First-principles data

With the RPA on the bulk modulus (on r²SCAN's orbitals), we obtain for orthorhombic LiAlW2N4 [No. 58] a RPA bulk modulus of 283 GPa.
Calculations on ZnSiN2 [I-42d] with the RPA on the bulk modulus (on r²SCAN's orbitals) yield a RPA bulk modulus of 213 GPa.
Calculations on tetragonal AgMg2AlSe4 [No. 121] with the RPA on the bulk modulus (on r²SCAN's orbitals) yield a RPA bulk modulus of 56 GPa.
Calculations on Ca5(BO3)3F [Cm] with the RPA on the bulk modulus (on r²SCAN's orbitals) yield a RPA bulk modulus of 97 GPa.
Calculations on cubic Zr2Ir6B [No. 225] with the RPA on the bulk modulus (on r²SCAN's orbitals) yield a RPA bulk modulus of 287 GPa.
With the RPA on the bulk modulus (on r²SCAN's orbitals), we obtain for orthorhombic Sc2ZrO [No. 65] a RPA bulk modulus of 104 GPa.
With the RPA on the bulk modulus (on r²SCAN's orbitals), we obtain for Co2Al9 [P21/c] a RPA bulk modulus of 98 GPa.
With the RPA on the bulk modulus (on r²SCAN's orbitals), we obtain for ZrRh4Ir [P4/mmm] a RPA bulk modulus of 253 GPa.
With the RPA on the bulk modulus (on r²SCAN's orbitals), we obtain for FeCoAl4 [P4/mmm] a RPA bulk modulus of 141 GPa.
With the RPA on the bulk modulus (on PBEsol's orbitals), we obtain for NaAcAlNbO6 [R3] a RPA bulk modulus of 194 GPa.
Calculations on ThZr3Pt4 [Pmm2] with the RPA on the bulk modulus (on r²SCAN's orbitals) yield a RPA bulk modulus of 178 GPa.
With the RPA on the bulk modulus (on r²SCAN's orbitals), we obtain for cubic RbAcTe2 [No. 225] a RPA bulk modulus of 43 GPa.